Computed values

[GGA-PBE] LaTaO4 (C2/c), on the lattice of YTaO4: G_VRH = 70.39 GPa, Young's modulus E in the Hill approximation = 189.3 GPa, Poisson's ratio (Voigt–Reuss–Hill average) = 0.345, polycrystalline longitudinal sound velocity = 5.927 km s⁻¹, transverse elastic wave velocity in the polycrystal = 2.883 km s⁻¹
[r²SCAN] In2Ga2Al3P7 (I-4m2, tetragonal): reciprocal of the direction-averaged inverse hole effective mass = 0.287 m_e
[PBE+D3(BJ)] CdB2I8 (P-3m1, trigonal), constrained to the ZnB2I8 lattice: ⟨dNN⟩ = 2.304 angstrom, mean distance between the cadmium site and the 6 closest atoms = 3.015 angstrom
[GGA-PBE] TiMo3CN3 (P3m1, trigonal), ε_biax = -2.25% in the (11-20) plane: theoretical bandgap = 0.0 eV
[PET-OMat-S (machine-learned potential)] tetrataenite (NiFe), biaxially strained by -4.5% in the (001) plane, cell otherwise fixed (remark: without LO-TO splitting): highest optical phonon frequency at Γ = 316 cm^-1
[GGA-PBEsol] Ba2BiTaO6 (R-3, rhombohedral): mean atomic volume = 16 Å³/atom
[PET-OMat-S (machine-learned potential)] Cu2WS4, atomically thin sheet: lowest zone-centre optic mode frequency (negative when imaginary) = 89.71 cm^-1
[GGA-PBEsol] PdPt3Se3Te (Pm): enthalpy of formation = -0.2 eV per atom
[r²SCAN] In2O3 (Pbcn, orthorhombic), ε_biax = +0.5% in the (001) plane (remark: doubtful): reciprocal of the direction-averaged inverse hole effective mass = 2.124 m_e
[HSE06@PBE] Na3TaNb2O9 (P-3m1), at 5 GPa: theoretical bandgap = 3.7 eV
[r²SCAN] CuAlTi2O6 (R3, rhombohedral), ε_biax = -1.5% in the (0001) plane (remark: doubtful: two programs disagree under PBEsol): reciprocal of the direction-averaged inverse hole effective mass = 4.236 m_e
[r²SCAN] K2Co6O7 (Pnnm, orthorhombic): net magnetic moment μ = 0.0 μB/atom
[GGA-PBEsol] Mo2PtNiSi4 (Pm, monoclinic): N(E) within ~0.2 eV of EF = 0.323 states/eV per atom
[PET-OMAD-S (machine-learned potential)] ScInAl2As4 (P3m1, trigonal), ε_biax = -0.75% in the (0001) plane: mean atomic volume = 25 Å³/atom
[CHGNet 0.3.0 (machine-learned potential)] TiNbN2 (P4/mmm, tetragonal), ε_biax = +2.4% in the (110) plane: E_strain = 9.016 meV per atom, mean biaxial stress (tension positive) = 5.377 GPa
[SevenNet-l3i5 (machine-learned potential)] ZrTi3N4 (R-3m, rhombohedral): mean atomic volume = 10 Å³/atom